| Crystal | Space group | Theory | Result |
|---|---|---|---|
| MoNi6Zn | #123 | r2SCAN | abs(CQ) for Zn 2.10 MHz; max. NQR freq. (Zn) 0.630 MHz |
| V2CuGa | #47 | r2SCAN | V 3d orbital occupancy per atom 4.0; occupied V 3d band centre relative to EF -1.56 eV; Cu 3d orbital occupancy per atom 9.6; occupied Cu 3d band centre relative to EF -3.21 eV; Ga 4s orbital occupancy per atom 1.1; occupied Ga 4s band centre relative to EF -7.22 eV |